Au₂LaGe₂ (space group I4/mmm, #139) / PBE / formation enthalpy: -0.61 eV per atom
cubic ZrO₂ / r2SCAN+D3 / top Γ-point phonon frequency ν_max with the long-range dipole-dipole (LO-TO) correction: 671 1/cm / LO phonon frequency at Γ: 671 1/cm; vs observed: zone-centre LO phonon = 680 cm⁻¹ (fluorite)
K2SO4 (space group Pnma) / rev-vdW-DF2 / elastic constant C33: 60.9 GPa / elastic constant C44: 13.3 GPa / elastic constant C66: 20.7 GPa
γ-CuI (space group F4̄3m, #216) / revTPSS / G (polycrystalline average): 14.6 GPa / E (polycrystalline average): 39.3 GPa / polycrystalline Poisson's ratio ν: 0.348 / elastic constant C11: 54.4 GPa / elastic constant C12: 37.6 GPa / elastic constant C13: 37.6 GPa; vs observed: C11 = 45.1 GPa (sphalerite), C12 = 30.7 GPa (sphalerite)